Calculated properties

[PBEsol] Zn2SnSe4 (I-4, no. 82), 3 GPa (remark: doubtful): static dielectric constant = 12.4